Simulation summary

With r2SCAN, we obtain for the Al2MoRu3 (110) surface in P4/mmm, #123 (8.4 Å film) an average distance from each atom to its closest neighbor of 2.551 angstrom, a slab thickness d between the centres of the outermost atoms of 6.605 angstrom and a minimum distance between any two atoms of 2.461 angstrom. Calculations on AuNiSbSn in P3m1, #156 with OFR2 yield an electronic density of states near the Fermi level (within about 0.2 eV) of 0.439 states/eV per atom and a mean carrier speed at the Fermi energy of 7.013 10⁵ m/s. With PBEsol, we obtain for Ir3Rh3Pt in R-3 a lowest optical-branch frequency at the BZ center (negative for an imaginary mode) of 116.3 cm^-1. Calculations on Cl5Cs2In in I4mm, #107 with PET-OMat-S+D3(BJ) (machine-learned potential) yield a Hill-averaged shear modulus GH of 4.46 GPa, an E_Hill of 11.77 GPa, an elastic constant C11 of 15.33 GPa, an elastic constant C12 of 7.48 GPa, an elastic constant C13 of 9.05 GPa and an elastic constant C33 of 15.73 GPa. Calculations on a neutral missing platinum atom (v_Pt) in Pd3PtSr2 in R-3m, #166 (24-atom cell, from the pure elements) with OFR2 (remark: doubtful: it includes the strain energy of another functional's geometry) yield an energy of formation of 2.4 eV. With rVV10, we obtain for Ru substituting for Nb in AuNbS3 in P21/m (1 in 6) an electronic density of states near the Fermi level (within about 0.4 eV) of 0.222 states/eV per atom. Calculations on AsCuKRb in Ama2, #40 with PBEsol yield a volume of 29 Å3/atom. Calculations on an atomically thin sheet of PdS4Sn in P2/m, #10 (1 layer) with MS-B86bl yield a computed Eg of 1.2 eV. With PBEsol, we obtain for a zirconium substitutional on yttrium (Zr_Y) (6-fold site) in I12RuY7 in R-3, #148 (1 in 14) an electronic density of states near the Fermi level (within about 0.4 eV) of 0.522 states/eV per atom, a near-EF spin polarization of -18.60 %, a total spin moment ms of the cell of 0.953 μB and a largest on-site spin moment of 1.162 μB. With LDA, we obtain for AuPd in C2/m, #12 an electronic density of states near the Fermi level (within about 0.4 eV) of 1.002 states/eV per atom. Calculations on a platinum substitutional on ruthenium (Pt_Ru) (site 5 of 8) in IrNi2Ru4 in P3m1, #156 (12.5% Pt) with r2SCAN yield a cell length a of 2.687 angstrom, a c lattice constant of 29.18 angstrom, an avg. dopant–NN distance (12 neighbors) of 2.730 angstrom and a ΔV/V (per-atom volumes) of 1.115 %. With PBEsol, we obtain for CdHg2SeTe2 in C2, #5 a volume of 29 Å3/atom. With r2SCAN+D3(BJ), we obtain for an atomically thin sheet of Hf2S4Se2Ti in C2/m, #12 (1 layer) a computed Eg of 0.6 eV. With r2SCAN+D3(BJ)-ATM, we obtain for the InMg2N (11-20) surface in R-3m, #166 (6.4 Å film) a surface energy per unit area of 1.3 J/m^2. With HISS, we obtain for the S2SnSr (100) surface in P21/m, #11 (12.6 Å film) a CBM depth below vacuum of 3.3 eV. With optB86b-vdW, we obtain for InSbS in C2/m a hole conductivity effective mass (directional harmonic mean) of 0.559 m₀. Calculations on an arsenic substitutional on selenium (As_Se) (site 2 of 3) in MoSe3TeTi in P3m1, #156 (1 in 12) with HSE06 yield an electronic density of states near the Fermi level (within about 0.4 eV) of 0.293 states/eV per atom. With HSE06, we obtain for Ba3Ga3Mn3Pd2Pt in Cm, #8 (remark: doubtful: it includes the strain energy of another functional's geometry) an enthalpy of formation of -0.5 eV per atom. Calculations on Cd substituting for In (next to 1 As and 3 Sb) in InAlAsSb in R3m (1 in 8) with LDA (remark: doubtful: the moment doesn't fit the electron count, so bands are partly filled on this k-mesh) yield a total spin moment ms of the cell of 0.620 μB and a largest on-site spin moment of 0.143 μB. Calculations on S2Ti in P-3m1, #164 with r2SCAN+D3(BJ) yield an electronic density of states near the Fermi level (within about 0.4 eV) of 0.149 states/eV per atom. Calculations on a gallium substitutional on copper (Ga_Cu) in CuLa2O4 in Cmce, #64 (1 in 4) with PBEsol yield a substitution energy E_sub of -2.3 eV. With HSE06, we obtain for the MnRh3Sc2 (11-20) surface in P-3m1, #164 (8.8 Å film) a work function Φ of 4.0 eV. Calculations on S substituting for Se in Cu5Se2O in P21/m (1 in 8) with r2SCAN yield a substitution energy E_sub of -0.2 eV. With r2SCAN, we obtain for the AlAsGaN (110) surface in P2221, #17 (7.1 Å film) a CBM depth below vacuum of 4.1 eV.